Calculated properties

Formula & Symmetry & Case & Method & Remark & Highest Γ-point phonon frequency [cm⁻¹] \\
\hline
trigonal ZnBa$_{2}$H$_{6}$ & P-3m1, #164 & biaxially strained by +2.4% in the (0001) plane, cell otherwise fixed & GGA-PBEsol & without LO-TO splitting & 1156 \\